DFT results

Crystal; Case; Theory; Remark; Result
missing O atom near the interface of amorphous SiO₂ with amorphous InGaZnO₄, atomistic model 2; interface 1, depth 2.9 Å into a-SiO₂, 2 silicon neighbors; TASK; "one site in one model; a metastable level in HSE06; the defect moves or rebonds away from this site; includes a wider rearrangement of the stack; the carrier is trapped on other atoms nearby; not converged with the cell's size; the same calculation in HSE06 missed its lab check"; transition level above valence band of amorphous InGaZnO4 (+1/0) 1.31 eV
N-decorated O vacancy near the interface of amorphous Al₂O₃ on amorphous InGaZnO₄; d_int = 1.2 Å (in a-Al₂O₃, from interface #1); DFT-r2SCAN; "one site in one model; a metastable level in HSE06; the glass itself may hold the carrier; includes a wider rearrangement of the stack; the same calculation in HSE06 missed its lab check"; transition level above valence band of amorphous InGaZnO4 (+3/+2) 0.34 eV